DFT results

| Compound | Space group | Case | Method | N(E) within ~0.2 eV of E<sub>F</sub> [states/eV per atom] | Polarization-averaged intraband plasma energy [eV] | Direction-averaged ρλ [10⁻¹⁶ Ω m²] |
|---|---|---|---|---|---|---|
| Zn<sub>2</sub>GaAl<sub>2</sub> | P2/m | constrained to the Mg<sub>2</sub>GaAl<sub>2</sub> lattice | r2SCAN | 0.378 | 10.16 | 6.744 |